HSE06 predicts that the complex formed by Sc replacing Hf and Si replacing Hf in monoclinic HfO2 (charge 0, spin 1/2, about C1 symmetry, nucleus: O with 1 O at 2.10 Å and 3 Hf at 2.10 to 2.16 Å, 2.1 Å from the atom with the most spin) (remark: a lower, rearranged state exists) has an isotropic ¹⁷O hyperfine coupling a of -78.5 MHz, an axial ¹⁷O hyperfine coupling b (A∥ = a + 2b) of -75.1 MHz, a quadrupole coupling eQVzz/h of ¹⁷O of -6.02 MHz, a field-gradient asymmetry η of 0.21, a net spin on the atom (in its Voronoi cell) of 0.452 electrons and a net s spin on the atom (in its PAW sphere) of 0.013 electrons.

DD-PBE0 on HSE06 geometries gives C on O's site next to Zn on Al's site in alpha-Al2O3 in R-3c (charge -1, spin 1, about C1 symmetry, nucleus: O with 4 Al at 1.84 to 1.97 Å, 2.71 Å from the atom with the most spin) an isotropic ¹⁷O hyperfine coupling a of -13.8 MHz, an axial ¹⁷O hyperfine coupling b (A∥ = a + 2b) of -3.14 MHz, a quadrupole coupling eQVzz/h of ¹⁷O of 2.16 MHz and a net spin on the atom (in its Voronoi cell) of 0.040 electrons.

PBEsol on HSE06 geometries gives Ga on Mg's site next to interstitial H in MgO in Fm-3m (charge -1, spin 1/2, about C3v symmetry, nucleus: O with 5 Mg at 1.94 to 2.24 Å and 1 H at 2.08 Å, 2.29 Å from the atom with the most spin, mean of 3 alike) (remark: this charge is never the stable one) an isotropic ¹⁷O hyperfine coupling a of -9.79 MHz, an axial ¹⁷O hyperfine coupling b (A∥ = a + 2b) of -4.68 MHz, a quadrupole coupling eQVzz/h of ¹⁷O of 1.95 MHz and a net spin on the atom (in its Voronoi cell) of 0.029 electrons.

PBEsol on HSE06 geometries predicts that the complex formed by Ge replacing Zr and Nb replacing Zr in monoclinic ZrO2 (charge 0, spin 1/2, about C1 symmetry, nucleus: O with 1 Ge at 1.84 Å and 2 Zr at 2.12 to 2.16 Å, 1.84 Å from the atom with the most spin) (remark: this charge is never the stable one) has an isotropic ¹⁷O hyperfine coupling a of -60.5 MHz, an axial ¹⁷O hyperfine coupling b (A∥ = a + 2b) of -12.4 MHz, a quadrupole coupling eQVzz/h of ¹⁷O of -4.42 MHz and a net spin on the atom (in its Voronoi cell) of 0.080 electrons.